First-principles data

At the an optimally tuned hybrid (PBE-based) level, ordered Ba₀.₈Sr₀.₂O (space group I4/m, No. 87) shows an optimally tuned αSR of 23.6 % and a spatial spread of the Wannier orbital on which the hybrid functional is tuned of 1.70 Å².
At the r2SCAN+rVV10 level, Ba₃W₂O₉ (space group R-3c, No. 167) shows a bulk elastic modulus of 85 GPa.
At the r2SCAN level, a (110)-oriented surface of Ta₄Rh₉Pt₇ (space group Pm, No. 6) shows a surface energy of 2.31 J m⁻².
At the r2SCAN level, a (100)-oriented surface of tetragonal LiInO₂ shows a VBM depth below vacuum of 5.63 eV.